Within rev-vdW-DF2, Ni(PF$_{3}$)$_{2}$ adsorbed on the Al/Ni-terminated NiAl(110) surface is found to have a shortest bond from adsorbate Ni to surface Ni of 2.41 Å, a shortest bond from adsorbate Ni to surface Al of 2.62 Å, a Ni-P bond length within the adsorbate of 2.08 Å and a longest F-P bond length within the adsorbate of 1.59 Å.